| Formula | Space group | Case | Method | Remark | Result |
|---|---|---|---|---|---|
| monoclinic gallium oxide | - | substitutional vanadium impurity at the Ga site, charge 0, spin 1, on the Ga site with 6 O at a mean 2.00 Å, about Cs symmetry, nucleus: Ga with 4 O at 1.83 to 1.86 Å, 3.34 Å from the atom with the most spin, mean of 2 alike | DD-PBE0 on HSE06 geometries | the isotropic part lacks core polarization | ⁶⁹Ga isotropic hyperfine coupling 20.1 MHz; dipolar hyperfine coupling T(⁶⁹Ga) (A∥ = A_iso + 2T) 1.15 MHz |
| hexagonal lanthanum oxide | P-3m1 | complex formed by a substitutional Al impurity at the La site and an O vacancy defect, charge +1, spin 1/2, on the O site with 6 La at a mean 2.73 Å, about Cs symmetry, nucleus: La with 7 O at 2.38 to 2.70 Å, 6.15 Å from the atom with the most spin | r2SCAN on HSE06 geometries | the isotropic part lacks core polarization | isotropic HFCC for lanthanum-139 14.4 MHz; anisotropic HF constant b of ¹³⁹La (defined by A∥ = a + 2b) 0.25 MHz |
| fluorinated (110) surface of rutile GeO2, with initial terminal and bridging F coverages of 5.6 and 5.6 nm⁻², respectively, after substituting 2 F for each of 3.7 O per nm² | - | 1.07 nm² surface cell | r2SCAN+rVV10 | a rebuilt layer, which a real surface needn't reach; sensitive to the slab's thickness | pre-modification mean length of intact back-bonds to F and O at surface Ge sites that receive 1 added F 1.900 angstrom; avg. length of intact Ge–F/Ge–O back bonds, after modification, surface Ge with 1 added F 1.881 angstrom |
| clean W(110) single-crystal surface | - | ordered monolayer of the carboxylic acid C12H24O3 (R-COOH → RCOO* + ½ H2, R = 11-hydroxyundecyl), packing density 4.72 molecules/nm², 1 per supercell | rev-vdW-DF2 | this kind of calculation missed its lab check; such changes were mostly too negative; a carboxylate has bent over, and binds through its carbon too | work function difference (coated minus uncoated) -0.62 eV |
| clean Si0.5Ge0.5(001) with the 2×1 reconstruction | - | band of the Si-C stretch of CH3 bonded to Si (mixed with the wag of SiH2 bonded to C and Si; one mode per cell) at the reacting site after the step SiH3CH3(g) → SiH2CH3* + H* (at the two atoms of one dimer (bare Si and bare Si)), cell area 2.5 nm² | r2SCAN+rVV10 | the product may have lower forms | mean internuclear distance r of the bonds taking part in the stretch 1.872 angstrom; Cartesian interatomic force constant along the bond 14.2 eV/Å²; portion of the band attributable to the stated motion 65 % |
| reaction Ir(C2H4)2(Cp)* + O* → Ir(cyclo[CCHCHCHCH])(C2H4)2* + OH* on Ir(111) precovered with 5.0 O per nm² | - | surface cell area 1.61 nm² | optB88-vdW//rev-vdW-DF2 | the same calculation in rev-vdW-DF2 missed its lab check on clean surfaces' barriers; a lower path, on which other bonds change too, may exist; the clean surface was searched harder than the layer; the clean surface's cell may differ in width | transition-state destabilization relative to the clean surface, both energies referenced to the gas (positive = less stable) 0.21 eV |
| In-Ga-O in the amorphous phase (In:Ga at. ratio 3:1) | - | In atom (bonded to 6 O at 2.15 to 2.26 Å), quenched sample no. 5, free of defects | HSE06 on r2SCAN geometries | such values missed their lab check, which had only other elements; a learned potential made the glass | ¹¹⁵In C_Q 123 MHz |
| tetragonal strontium titanate | - | substitutional Co impurity at the Ti site, charge -2, spin 3/2, about Ci symmetry, nucleus: Ti with 6 O at 1.82 to 2.05 Å, 3.85 Å from the atom with the most spin, mean of 2 alike | r2SCAN on HSE06 geometries | hardly checked against measurements for such a metal; some of the distortion may be the host's own; in a test radical the isotropic part was over 25% off the all-electron value | ⁴⁷Ti isotropic hyperfine coupling constant -1.54 MHz; ⁴⁷Ti anisotropic hyperfine coupling b (A∥ = a + 2b) -0.24 MHz |